Computed values

Palladium diffusion via vacancies in MoN (molybdenum mononitride) (#62) (on Mo's site, paired with a vacancy of Mo, axes b < c < a) was studied in RPBE on r2SCAN geometries (remark: not checked against measurements; the perfect host can distort, which makes this less sure; a structure wasn't relaxed in its final electronic state; activation energies built on it missed their lab check), where its migration barrier Em (∥ [010]) equals 2.54 eV, its upper-bound activation energy for migration in three dimensions equals 2.69 eV and its energy of the highest solute–vacancy exchange transition state above the lowest-energy solute–vacancy pair equals 0.67 eV.

Within RPBE on r2SCAN geometries, antimony diffusion via vacancies in Zr (zirconium) (#194) (on Zr's site, paired with a vacancy of Zr) (remark: not checked against measurements) is found to have a migration energy in the (001) plane of 0.94 eV, an upper-bound activation energy for migration in three dimensions of 1.17 eV, an energy of the highest solute–vacancy exchange transition state above the lowest-energy solute–vacancy pair of 0.94 eV and an impurity–vacancy binding energy (positive if attractive) of 0.22 eV.

Within HSE06 hybrid DFT, Ag migration by the interstitial mechanism in zinc-blende GaAs (F-43m) (path: the lowest for long-range travel, charge +1) is found to have a diffusion energy barrier of 0.31 eV.

the Si vacancy on Ru/Si-terminated Pnma Ru2Si(100) (ideal cut, lowest-energy termination) was studied in RPBE (remark: the same calculation in r2SCAN missed its lab check on pure metals' adatoms; its lowest form is Ru vacancy plus Ru on Si's site; a lower path may exist; a lower form of the defect may exist; may depend on the cell's size; uses lower magnetic states in which it wasn't relaxed; this ideal face wouldn't be stable in equilibrium), where its barrier height for migration crosswise to [010] equals 2.23 eV, its activation energy for diffusion perpendicular to [010] (formation + migration), stoichiometric crystal at 300 °C equals 3.47 eV and its barrier height for diffusion across [010] (lowest metastable state on the path taken as zero) equals 2.06 eV.

Within r2SCAN meta-GGA, diffusion of the pair of substitutional Mn and a vacancy on Ru sites along the Σ5 (310)[001] symmetric tilt grain boundary in CsCl-type RuAl (remark: not checked against measurements) is found to have a [001] migration barrier of 1.56 eV.

Within r2SCAN meta-GGA, Hf migration by the interstitial mechanism in cubic BAs (F-43m) (path: the lowest for long-range travel, charge 0) (remark: not checked against measurements) is found to have a diffusion energy barrier of 2.30 eV, a migration volume ΔVm = ∂Em/∂P of 6.9 Å³, a strain derivative of the migration barrier for biaxial strain in the (001) plane (tensile positive), minimum over orientations of -158 meV/%, a dE_m/dε for in-plane biaxial strain, (001) plane (ε > 0 in tension, max. over orientations) of 23 meV/%, a (∂Em/∂ε)_min over orientations, uniaxial stress along [110], tension positive of -164 meV/% and a maximum strain derivative of the migration barrier over orientations, uniaxial stress along [110] (tensile strain positive) of 52 meV/%.

Within DFT (PBEsol), diffusion of the interstitial O in bulk C54 TiSi2 (remark: the same calculation in r2SCAN missed its lab check) is found to have an energy barrier for migration of 0.36 eV.

Within r2SCAN meta-GGA, tungsten diffusion via vacancies in ZrSi₂ (zirconium disilicide) (#63) (on Zr's site, paired with a vacancy of Zr, axes c < a < b) (remark: not checked against measurements; an upper bound; activation energies built on it missed their lab check) is found to have a migration barrier Em (∥ [100]) of 4.72 eV, an in-plane (010) migration barrier, upper bound of 4.94 eV and an energy of the highest solute–vacancy exchange transition state above the lowest-energy solute–vacancy pair of 4.35 eV.

Within r2SCAN meta-GGA, Ptᵢ diffusion in Mo₂N (dimolybdenum nitride) (#141) (remark: not checked against measurements; the host's order may not be its lowest; the perfect host can distort, which makes this less sure; the ideal crystal is unstable in this method; a lower, disordered structure isn't counted) is found to have a migration barrier in all three dimensions of 2.25 eV and a transition-state solution energy of Pt, highest saddle, vs. elemental bulk Pt of 6.46 eV.

Within RPBE on r2SCAN geometries, nickel diffusion via vacancies in RuSi (ruthenium monosilicide) (#221) (on Si's site, paired with a vacancy of Si) (remark: not checked against measurements; activation energies built on it missed their lab check) is found to have a migration barrier in all three dimensions of 2.65 eV and an energy of the highest solute–vacancy exchange transition state above the lowest-energy solute–vacancy pair of 2.65 eV.

Within r2SCAN meta-GGA, diffusion of the interstitial O along the coincidence interface of Al-terminated θ-CuAl2(001) with N-terminated WC-type TaN(0001) (matched at 3:15 surface cells, rotated by 15°, TaN strained by 0.1% and -3.7%) (remark: this method missed its lab check; an idealized interface) is found to have a [010] migration barrier of 2.30 eV, a [1̄00] migration barrier of 2.30 eV, a lowest activation energy for migration along the boundary minus that in the bulk of 0.94 eV and a migration barrier in the easiest direction minus the bulk's, plus the segregation energy of 0.09 eV.

Potassium diffusion via vacancies in Rh (rhodium) (#225) (on Rh's site, paired with a vacancy of Rh) was studied in r2SCAN meta-GGA (remark: not checked against measurements), where its migration barrier in all three dimensions equals 1.94 eV, its energy of the highest solute–vacancy exchange transition state above the lowest-energy solute–vacancy pair equals 0.03 eV and its impurity–vacancy binding energy (positive if attractive) equals 0.90 eV.

Within PBEsol on r2SCAN geometries, rhenium diffusion via vacancies in ZrB₂ (zirconium diboride) (#191) (on Zr's site, paired with a vacancy of Zr) (remark: not checked against measurements; activation energies built on it missed their lab check) is found to have a migration energy in the (001) plane of 6.23 eV, an upper-bound activation energy for migration in three dimensions of 8.61 eV and an energy of the highest solute–vacancy exchange transition state above the lowest-energy solute–vacancy pair of 6.23 eV.

Os migration by the interstitial mechanism in V2AlC (P63/mmc) was studied in PBEsol on r2SCAN geometries (remark: not checked against measurements), where its migration energy in the (001) plane equals 0.63 eV, its upper-bound activation energy for migration in three dimensions equals 5.92 eV and its transition-state solution energy of Os, highest saddle, vs. elemental bulk Os equals 4.16 eV.

diffusion of the pair of substitutional W and a vacancy on Si sites along the (110) twin boundary in MnP-type NiSi was studied in r2SCAN meta-GGA (remark: not checked against measurements; a path might leave an antisite behind; may depend on the cell's width), where its [001] migration barrier equals 1.58 eV, its [11̄0] migration barrier equals 1.58 eV, its lowest activation energy for migration along the boundary minus that in the bulk equals 0.33 eV and its migration barrier in the easiest direction minus the bulk's, plus the segregation energy equals -1.50 eV.

Ga migration by the vacancy mechanism in W (Pm-3n) (on W's site, paired with a vacancy of W) was studied in RPBE on r2SCAN geometries (remark: not checked against measurements), where its migration barrier in all three dimensions equals 2.81 eV, its energy of the highest solute–vacancy exchange transition state above the lowest-energy solute–vacancy pair equals 1.80 eV and its impurity–vacancy binding energy (positive if attractive) equals 0.29 eV.

Pt migration by the vacancy mechanism in ZrC (Fm-3m) (on C's site, paired with a vacancy of C) was studied in r2SCAN meta-GGA (remark: not checked against measurements; activation energies built on it missed their lab check), where its migration barrier in all three dimensions equals 3.49 eV and its energy of the highest solute–vacancy exchange transition state above the lowest-energy solute–vacancy pair equals 1.83 eV.

Pdᵢ diffusion in A-type lanthanum oxide (path: the lowest for long-range travel within one plane, charge +2) was studied in r2SCAN meta-GGA (remark: not checked against measurements), where its diffusion energy barrier equals 1.74 eV.

Cr migration by the interstitial mechanism in CaF2 (Fm-3m) (path: the lowest for long-range travel, charge +3) was studied in r2SCAN meta-GGA (remark: not checked against measurements), where its diffusion energy barrier equals 2.13 eV and its migration volume ΔVm = ∂Em/∂P equals 6.1 Å³.

Brᵢ diffusion in CuAu-I ordered InGaAs₂ (an ordered alloy, path: the lowest for long-range travel within one plane, charge -1) was studied in HSE06 hybrid DFT (remark: not checked against measurements), where its diffusion energy barrier equals 0.94 eV, its migration volume ΔVm = ∂Em/∂P equals 8.0 Å³, its strain derivative of the migration barrier for biaxial strain in the (001) plane (tensile positive) equals -61 meV/%, its lower limit over orientations of the change in hopping barrier per unit tensile strain, uniaxially stressed along [100] of the tetragonal cell equals -100 meV/% and its max. dE_m/dε over orientations (uniaxial stress ∥ [100], tetragonal cell, tensile ε > 0) equals 40 meV/%.

diffusion of the pair of substitutional Ru and a vacancy on Al sites along the Σ5 (310)[001] symmetric tilt grain boundary in CsCl-type IrAl was studied in DFT (PBEsol) (remark: not checked against measurements; not relaxed in its magnetic state), where its [001] migration barrier equals 0.97 eV.

Gold diffusion via vacancies in RhAl (rhodium aluminide) (#221) (on Al's site, paired with a vacancy of Al) was studied in optB86b-vdW on r2SCAN geometries (remark: not checked against measurements; activation energies built on it missed their lab check), where its migration barrier in all three dimensions equals 2.48 eV and its energy of the highest solute–vacancy exchange transition state above the lowest-energy solute–vacancy pair equals 2.48 eV.

Rhᵢ diffusion in NbN (niobium nitride) (#187) was studied in PBEsol on r2SCAN geometries (remark: not checked against measurements), where its migration energy in the (001) plane equals 2.14 eV, its migration barrier in all three dimensions equals 2.88 eV and its transition-state solution energy of Rh, highest saddle, vs. elemental bulk Rh equals 12.23 eV.

Within RPBE on r2SCAN geometries, Sbᵢ diffusion in MoSi₂ (molybdenum disilicide) (#139) (remark: not checked against measurements) is found to have a migration energy in the (001) plane of 2.75 eV and an upper-bound activation energy for migration in three dimensions of 3.82 eV.

Within DFT (PBEsol), diffusion of the pair of substitutional Cu and a vacancy on Si sites in bulk tetragonal WSi2 (remark: the same calculation in r2SCAN missed its lab check) is found to have an energy barrier for migration of 0.65 eV.

Within optB86b-vdW on r2SCAN geometries, gallium diffusion via vacancies in IrSi (iridium monosilicide) (#62) (on Si's site, paired with a vacancy of Si, axes b < a < c) (remark: not checked against measurements; activation energies built on it missed their lab check) is found to have a migration barrier Em (∥ [010]) of 1.14 eV, an upper-bound activation energy for migration in three dimensions of 1.68 eV and an energy of the highest solute–vacancy exchange transition state above the lowest-energy solute–vacancy pair of 0.72 eV.

Within PBEsol on r2SCAN geometries, iridium diffusion via vacancies in ScAl (#221) (on Al's site, paired with a vacancy of Al) (remark: not checked against measurements; the whole cell distorts, so it may depend on the cell's size; an upper bound; activation energies built on it missed their lab check) is found to have a migration barrier in all three dimensions of 2.76 eV and an energy of the highest solute–vacancy exchange transition state above the lowest-energy solute–vacancy pair of 2.57 eV.

Within RPBE, vacancy-mediated vanadium diffusion on the titanium sublattice in TiN (titanium nitride) (path: the lowest for long-range travel) (remark: not checked against measurements) is found to have a diffusion energy barrier of 3.22 eV.

Magnesium diffusion via vacancies in W₂C (ditungsten carbide) (#162) (on W's site, paired with a vacancy of W) was studied in RPBE on r2SCAN geometries (remark: not checked against measurements; activation energies built on it missed their lab check), where its migration energy in the (001) plane equals 3.19 eV, its upper-bound activation energy for migration in three dimensions equals 3.28 eV and its energy of the highest solute–vacancy exchange transition state above the lowest-energy solute–vacancy pair equals 1.42 eV.

Within PBEsol on r2SCAN geometries, Ga migration by the vacancy mechanism in V2N (P-31m) (on V's site, paired with a vacancy of V) (remark: not checked against measurements; activation energies built on it missed their lab check) is found to have a migration energy in the (001) plane of 2.87 eV, an upper-bound activation energy for migration in three dimensions of 2.98 eV and an energy of the highest solute–vacancy exchange transition state above the lowest-energy solute–vacancy pair of 0.60 eV.

Within RPBE, diffusion of the interstitial O along the metastable form of the Σ5 (310)[001] symmetric tilt grain boundary in θ-CuAl2 (remark: not checked against measurements; metastable, as the host can rebuild around the defect) is found to have a [001] migration barrier of 0.71 eV, a [13̄0] migration barrier of 1.75 eV, a lowest activation energy for migration along the boundary minus that in the bulk of -0.36 eV and a migration barrier in the easiest direction minus the bulk's, plus the segregation energy of -0.62 eV.

Niobium diffusion via vacancies in Mo₃Al (#223) (on Mo's site, paired with a vacancy of Mo) was studied in r2SCAN meta-GGA (remark: not checked against measurements; an upper bound; activation energies built on it missed their lab check), where its migration barrier in all three dimensions equals 3.66 eV and its energy of the highest solute–vacancy exchange transition state above the lowest-energy solute–vacancy pair equals 3.51 eV.